Calculated properties

With SCAN, we obtain for a two-dimensional (2D) nanosheet of W₃SeS₅ (remark: doubtful) an ionization potential of 5.94 eV.

With LDA, we obtain for trirutile-type MgBi₂O₆(100) surface (7.3 Å slab) an ionization potential of 8.10 eV.

Calculations on the (10-10) surface of ZnTe (space group P63mc) (7.4 Å film) with HSE06@PBE yield an ionization potential of 5.64 eV. Measurements on ZnTe (F-43m) find an ionisation energy of 5.79 eV.

Calculations on monoclinic ordered Al₀.₇₅Ga₀.₂₅P(010) surface (space group Cm) (3.9 Å slab) with PBE+D3(BJ) yield an ionization potential of 5.78 eV.